First-principles data

At the r2SCAN+U level, Cs2TlFeF6 in Fm-3m shows a distance to the next valence band of its spin of 0.45 eV.

According to r2SCAN+U, tetragonal Cs₂O₉V₄ in P4₂/m has a distance to the next valence band of its spin of 0.00 eV.